Simulation summary

a bilayer of α-In2Se3-type In2S3 (fourfold side down) on α-In2Se3-type In2S3 (fourfold side up) midway between AcBbA BcCaB and AcBbA CaAbC stacking, sites lettered from the bottom, anions in capitals, doped by two symmetric gates, carriers at 300 K, atoms held fixed by rev-vdW-DF2 (remark: not checked against measurements) → electronic free energy relative to AcBbA BcCaB stacking with 3×10¹³ holes per cm² 19.72 meV per unit cell, electronic free energy relative to AcBbA BcCaB stacking with 1×10¹³ holes per cm² 20.09 meV per unit cell, electronic free energy relative to AcBbA BcCaB stacking with 0.3×10¹³ holes per cm² 20.14 meV per unit cell, electronic free energy relative to AcBbA BcCaB stacking with no carriers 20.14 meV per unit cell, electronic free energy relative to AcBbA BcCaB stacking with 0.3×10¹³ electrons per cm² 20.17 meV per unit cell, electronic free energy relative to AcBbA BcCaB stacking with 1×10¹³ electrons per cm² 20.18 meV per unit cell
bilayer of α-In2Se3 (fourfold side down) on α-In2Se3 (fourfold side up) midway between AcBbA BcCaB and AcBbA CaAbC stacking, bottom-up stacking notation, uppercase anions, clamped-ion calculation with symmetric dual-gate doping and 300 K carriers by LDA (remark: not checked against measurements) → electronic free energy relative to AcBbA BcCaB stacking with 3×10¹³ holes per cm² 21.12 meV per unit cell, electronic free energy relative to AcBbA BcCaB stacking with 1×10¹³ holes per cm² 21.49 meV per unit cell, electronic free energy relative to AcBbA BcCaB stacking with 0.3×10¹³ holes per cm² 21.53 meV per unit cell, electronic free energy relative to AcBbA BcCaB stacking with no carriers 21.54 meV per unit cell, electronic free energy relative to AcBbA BcCaB stacking with 0.3×10¹³ electrons per cm² 21.54 meV per unit cell, electronic free energy relative to AcBbA BcCaB stacking with 1×10¹³ electrons per cm² 21.51 meV per unit cell